DFT results

Calculations on Hg3Zn5S5Se3 [P3m1] (+1% biaxial strain in the (0001) plane) with r2SCAN yield a strain perpendicular to the (0001) plane of -0.697 %.
With r2SCAN, we obtain for LuNbSe4 [C2/c] ((001)-plane biaxial strain: -1%) an electronic DOS in a window of about ±0.4 eV centered on the Fermi energy of 0.088 states/eV per atom, a strain energy per atom of 1.670 meV atom⁻¹ and an average in-plane stress (σxx + σyy)/2 (tensile > 0) of -0.981 GPa.
Calculations on C5H4N2O3S2 [P-1] with HISS (remark: doubtful) yield a hole conductivity effective mass (directional harmonic mean) of 1.957 mₑ.
With r2SCAN, we obtain for NbPd [P4/mmm] a cell length a of 2.797 Å, a lattice constant c of 4.113 Å, a D_calc of 10.29 g/cm^3 and a mean nearest-neighbour distance of 2.797 Å.
With r2SCAN+rVV10, we obtain for Ta3Nb2Fe [Cmmm] (magnetic ordering: ferromagnetic) (remark: doubtful: it includes the strain energy of another functional's geometry) an E_f of 0.06 eV per atom.
Calculations on CdTe2O5 [C2/c] with MS1 yield an average volume per atom of 16.4 A^3/atom.
With PET-OMat-S (machine-learned potential), we obtain for ZrRu6Si5 [Cmmm] (remark: without LO-TO splitting) a top zone-centre optical mode of 434 1/cm.
With B1WC, we obtain for PNO2F6 [C2/m] ((001)-plane biaxial strain: -1%) a theoretical direct gap Eg,dir of 5.457 eV.